Computed values

According to HSEsol, a 2D sheet of MoSeTe (#186) (number of layers: 2) (remark: doubtful) has an ionization potential (IP) of 5.92 eV.
According to MACE-MPA-0 (machine-learned potential), ordered PbSe₀.₂Te₀.₈ (#166) has an elastic constant C44 of 30.60 GPa, a ν (Hill average) of 0.275, a longitudinal wave velocity of the polycrystalline aggregate of 2.922 km/s, a transverse wave speed cT in a polycrystalline solid of 1.628 km/s and a θD from the mean sound velocity of 166.0 K.
At the DFT-PBE level, the (11-20) surface of CoAg2Sn2 (P-6m2) (8.8 Å film) shows an electronic density of states near the Fermi level (within about 0.2 eV) of 0.640 states/eV per atom.
At the PBE0@PBE level, the (010) surface of Ge2N2O (Cmc21) (11.6 Å film) shows a computed smallest direct gap of 3.800 eV.